PBE predicts that tetragonal Br3 Cs2 Rb1 [No. 139] has a G_Hill of 5.41 GPa, an aggregate Young's modulus Y (VRH) of 13.89 GPa, a stiffness matrix element C11 of 17.49 GPa, a stiffness matrix element C12 of 10.59 GPa and a stiffness matrix element C13 of 3.95 GPa.